DFT results

Ba2ZnSi3 (space group Fmmm), neutral Si vacancy (site 2 of 2), 24-atom cell | r²SCAN+SOC | density of states within about 0.4 eV of the Fermi level 0.436 states/eV per atom
Mg2Ni3O8 (space group C2/m) | PBEsol+DMFT | largest lasting moment of a d shell in the paramagnet 0.012 μB | largest instantaneous moment of a d shell 1.181 μB
LaIrSiN (space group P4/nmm), O-for-N substitution, 1 in 8 | MACE-MPA-0 (machine-learned potential) | substitution energy -2.83 eV
Ra2VNbO6 (space group I4/mmm) | PBEsol (remark: not the ground state) | density of states within about 0.4 eV of the Fermi level 0.328 states/eV per atom | spin polarisation near the Fermi level 64.96 % | largest spin moment on one atom 1.348 μB
CsCaMnCl6(100) slab (space group C2), 13.8 Å film | LDA | largest spin moment on one atom 3.712 μB
TiNi4P2 (space group P42/mnm) | PET-OMat-S (machine-learned potential) (remark: without LO-TO splitting) | top optical phonon 422 cm⁻¹
SrNiCu2 (space group R3m), neutral Ni vacancy, 32-atom cell | PBEsol | density of states within about 0.4 eV of the Fermi level 0.507 states/eV per atom
CrB-type LaGa(100) slab, 6.7 Å film | HSE06 | calculated band gap 0.00 eV